At the DFT-PBE level, Co2Ni2Si7Ge (Fmm2) shows a density of electronic states g(E) within roughly 0.4 eV on either side of the Fermi level of 0.217 states/eV per atom.